Simulation summary

We ran DFT-r2SCAN on a (311)-oriented surface of strontium cadmium sulfide (Sr3CdS4) (space group No. 215) and found that its surface energy is 0.5 J/m².
We ran DFT-r2SCAN on the intermetallic Ta3MnFe8(10-12) surface (space group No. 156) and found that its surface energy is 2.9 J/m².
We ran DFT-r2SCAN on a (11-1)-oriented surface of indium iridium oxide (InIrO4) (space group No. 13) and found that its surface energy is 1.0 J/m².
We ran DFT-r2SCAN on the intermetallic Y4Ni3Zn(210) surface (space group No. 6) (no spin) and found that its surface energy is 1.2 J/m².
We ran DFT-PBEsol on the intermetallic ScNb2Al4(301) surface (space group No. 139) and found that its surface energy is 2.0 J/m².
We ran DFT-r2SCAN on the dibarium germanate(100) surface (space group No. 33) and found that its surface energy is 0.7 J/m².
We ran DFT-r2SCAN on the (100) surface of chalcopyrite ZnSnAs2 (space group I-42d) and found that its surface energy is 0.7 J/m².
We ran DFT-r2SCAN on the SnGa4Sb2Se(121) surface (space group No. 82) and found that its surface energy is 0.6 J/m².
When a (001)-oriented surface of barium rhodium boride (BaRh2B2) (space group No. 139) is calculated with DFT-r2SCAN, the surface energy is 0.9 J/m².
When the Sn3Te2Se(10-10) surface (space group No. 164) is calculated with r²SCAN+rVV10, the surface energy is 0.4 J/m².
We ran DFT-r2SCAN on the intermetallic Y3HfGa12(114) surface (space group No. 123) and found that its surface energy is 0.9 J/m².
We ran DFT-r2SCAN on the (102) surface of Gd2BiO2 (space group I4/mmm) and found that its surface energy is 0.8 J/m².
We ran DFT-r2SCAN on the low-cristobalite gallium orthophosphate(011) surface and found that its surface energy is 0.9 J/m².
When a (111)-oriented surface of zirconium beryllium arsenide (Zr2BeAs) (space group No. 11) is calculated with DFT-r2SCAN, the surface energy is 1.8 J/m².
When the (100) surface of Lu4Ni2PbGe4 (space group C2/m) (another cut, no spin) is calculated with DFT-r2SCAN, the surface energy is 1.0 J/m².
We ran DFT-r2SCAN on the FeCuYBaO5(101) surface (space group No. 99) and found that its surface energy is 1.1 J/m².